At the r2SCAN level, RbAl(SeO₃)₂ (space group R3̄m) shows a magnetic moment of 0.0 μB per atom.
At the r2SCAN+rVV10 level, CuSi₂P₃ (space group Imm2) shows a magnetic moment of 0.0 μB per atom.